We ran PET-MAD-S 1.6 (machine-learned potential) on Al$_{2}$S$_{2}$Se (Immm) and found that its B$_{0}$ is 74 GPa.
We ran N12 on Cu$_{3}$AuI$_{4}$ (P$\bar{4}$3m) and found that its B$_{0}$ is 39 GPa.
When WNbS2Se2 (P3m1) is calculated with rVV10, the B$_{0}$ is 53 GPa.
When YZn$_{2}$Al$_{2}$ (I4/mmm) is calculated with r2SCAN, the B$_{0}$ is 89 GPa.